Calculated properties

DFT (PBEsol) gives As substituting for N (site 2 of 3) in ScIn5N6 (P31m, no. 157) (1 out of 18) an energy of substitution of 1.50 eV.
DFT (r2SCAN) predicts that Nb substituting for Ti (14-fold site) in Ti6Ga2C (P-62m, no. 189) (1 out of 18) has an energy of substitution of 0.34 eV.
hybrid DFT (HSE06) gives Se substituting for Te (next to 4 Cd) in MgCd5S4Te2 (P3m1, no. 156) (1 out of 8) an energy of substitution of -0.54 eV.
r2SCAN+D3(BJ) gives Sb substituting for Ru in Ba3ZrRu2O9 (P63/mmc, no. 194) (1 out of 4) an energy of substitution of -1.18 eV.